Simulation summary

tetragonal Ag2 Hf1 Pt3 in P4mm / r²SCAN / net magnetic moment 0.00 μB/atom
triclinic As3 Ge5 Pt8 Se8 in P1 / r²SCAN / net magnetic moment 0.00 μB/atom
orthorhombic Hg1 Mg2 S3 in Cmc21 / r2SCAN+rVV10 / net magnetic moment 0.00 μB/atom
Zn9In(CN2)10 in P1 / r²SCAN / net magnetic moment 0.00 μB/atom
orthorhombic Ge11 Hf1 O48 Ti12 in Cmmm / r²SCAN / net magnetic moment 0.00 μB/atom
monoclinic Ca1 Hf2 N5 Ti2 in C2/m / r²SCAN / net magnetic moment 0.00 μB/atom
hexagonal Hf3 Sc1 Ti5 in P-62m / r²SCAN / net magnetic moment 0.04 μB/atom
tetragonal Ru3 Si3 Y2 in P4/nmm / r²SCAN / net magnetic moment 0.00 μB/atom
triclinic Co1 Ga2 Nb9 O48 Sc9 Ta3 in P1 / r²SCAN (remark: the magnetic order is undecided) / net magnetic moment 0.06 μB/atom
monoclinic Cs1 H2 Rb1 S1 Se1 in P2/c / r2SCAN+rVV10 / net magnetic moment 0.00 μB/atom
Zn35SnTe36 in P3m1 / r2SCAN+rVV10 / net magnetic moment 0.00 μB/atom
orthorhombic La2 Te3 Th1 in Immm / r²SCAN / net magnetic moment 0.00 μB/atom
monoclinic Al7 Co8 Y9 in Pm / r²SCAN / net magnetic moment 0.01 μB/atom
hexagonal WC in P-6m2 / r²SCAN / net magnetic moment 0.00 μB/atom
orthorhombic K1 P3 Si3 in Pbam / r2SCAN+rVV10 / net magnetic moment 0.00 μB/atom
Mg3RuW4O16 in P-1 / r2SCAN+U / net magnetic moment 0.00 μB/atom
Ti2VP3O14 in R-3 / r2SCAN+U / net magnetic moment 0.00 μB/atom
orthorhombic Ni5 Si3 in Pmmn / r²SCAN / net magnetic moment 0.00 μB/atom
monoclinic Bi2 O6 S1 in C2/c / r²SCAN / net magnetic moment 0.00 μB/atom
monoclinic Hf3 In2 O9 in C2 / r²SCAN / net magnetic moment 0.00 μB/atom
PbS in P-1 / r2SCAN+rVV10 / net magnetic moment 0.00 μB/atom
Al2GeO5 in C2/c / r²SCAN / net magnetic moment 0.00 μB/atom
La3ZnAlSeS6 in P63 / r2SCAN+rVV10 / net magnetic moment 0.00 μB/atom
monoclinic Cd1 Cu15 La1 O64 Sr39 in C2 / r²SCAN / net magnetic moment 0.00 μB/atom